monoclinic HfO2 (space group P21/c), Ti on Hf's site next to interstitial H, net spin 0 μB at charge -1 and 1 μB at charge -2, in a metastable form at charge -2 by hybrid DFT (HSE06) (remark: one charge is never the lowest (negative U); the pair isn't bound at some charges; such values missed their lab check) → reorganisation energy λ for q = -1, starting at the q = -2 equilibrium geometry 1.20 eV, SHR in charge state -1, from the geometry of charge state -2 29, ħΩ (charge -1, -1/-2 configuration coordinate) 36 meV, reorganisation energy λ for q = -2, starting at the q = -1 equilibrium geometry 1.21 eV, SHR in charge state -2, from the geometry of charge state -1 27, ħΩ (charge -2, -1/-2 configuration coordinate) 39 meV
(101) surface of α-cristobalite SiO2 bearing 2.4 trimethylsiloxy and 2.4 OH groups per square nanometer, C atom (in a molecule with no bond to the surface; bonded to 3 H and C; one of 2 alike) of intact adsorbed ZnEt2, adsorption density 0.61 nm⁻² by HSE06 ΔSCF on r2SCAN+rVV10 geometries (remark: not checked against measurements; one of several forms of this termination) → ΔEB(C 1s) versus C bonded to 3 H and C in ZnEt2 vapour -1.39 eV
a shorted capacitor of polar (Pca21) Hf0.5Zr0.5O2 (001) between Ti-ended TiN(111) electrodes, 8 cation planes thick, ordered alloy, rock-salt TiN strained to fit the film, abrupt single-domain model, polarization counted from cubic fluorite, with Zr in place of all the outermost cations at its top interface, polarized away from the top interface by r2SCAN+rVV10 (remark: not checked against measurements; the film became distorted at an interface; the reference film became distorted at an interface) → change in electron barrier height at the top interface relative to the stoichiometric interface 0.05 eV
Si2N2O (space group Cmc21), Au migration by the interstitial mechanism, path: the lowest for long-range travel along one line, charge -1 by hybrid DFT (HSE06) (remark: not checked against measurements) → Em 0.57 eV
a-In–Ga–Zn–O with cation ratio In:Ga:Zn = 1:3:6, Ga atom (with a share of the trapped electrons; neighbours O at 1.88, 1.88 and 1.95 Å; nearest metal Ga at 2.43 Å; 2.11 Å from the defect) at an O vacancy holding one H (charge -1; as H on metal; the missing O was bonded to 1 Ga and 3 Zn; nearest metals Zn at 1.9 Å, Zn at 2.0 Å, Ga at 2.1 Å, Zn at 2.7 Å and Ga at 2.8 Å) by DFT (r2SCAN) (remark: such values missed their lab check; a learned potential made the glass; metals trap two of the electrons, and in HSE06 such forms are almost never as stable as charge +1; the sign means little, as η is near 1) → C_Q (e²qQ/h) of ⁷¹Ga 30.0 MHz, η (EFG) 0.96
aqueous PAA/HF oxidation of the Si-H bond, with Si(SiH3)F2-H as a cluster model of silicon, stepwise oxidation by 1 molar preassociated etchant with 3 added explicit waters by r2SCAN-D4/SMD//B3LYP-D4 (remark: this method missed its lab check) → ΔG‡(25 °C, largest rise from reactants or any earlier minimum) 26.9 kJ mol⁻¹, log₁₀(k_TST/s⁻¹) per bond (25 °C, [preassociated etchant] = 1 M) 8.1
beta-gallia (space group C2/m), carbon-chlorine pair (CO–ClO), charge 0, spin 1/2, on the O site with 3 Ga at a mean 1.91 Å and the O site with 4 Ga at a mean 2.01 Å, about Cs symmetry, nucleus: Ga with 3 O at 1.84 to 1.88 Å and 1 C at 1.91 Å, 1.91 Å from the atom with the most spin by hybrid DFT (HSE06) (remark: this charge is never the stable one; the isotropic part lacks core polarization) → ⁶⁹Ga principal hyperfine coupling constant (smallest in magnitude) -115 MHz, ⁶⁹Ga principal hyperfine coupling constant (second largest in magnitude) -134 MHz, largest-magnitude principal value of the ⁶⁹Ga hyperfine tensor -136 MHz
hydroxylated α-Al2O3(0001) surface with 15.3 bridging OH groups per nm², band of the bend of OH bonded to two Al (the 2nd highest in wavenumber of 3 such; one mode per cell) at the reacting site before the step O-H* + HfBr4 → O-HfBr3* + HBr, cell covering 1.4 square nanometres by DFT-PBEsol (remark: not checked against measurements; less sure, as it couples to atoms that were held) → infrared intensity per cell for polarization perpendicular to the surface 0.0 km/mol